hexagonal Sr3MnSb2O9 (space group P63/mmc) was studied in PBE+U, where its unit-cell parameter a equals 5.820 angstrom and its lattice constant c equals 14.72 angstrom.